* atomic silicon on the (100) surface of ferromagnetic nickel, 1.8 Si/nm², most stable site: rev-vdW-DF2 height of the silicon atom over the uppermost atoms of the pristine surface 1.37 Å, shortest d(Si–Ni) 2.23 Å, Bader charge on Si 0.54 e, ΔM$_{slab}$ -1.5 Bohr magnetons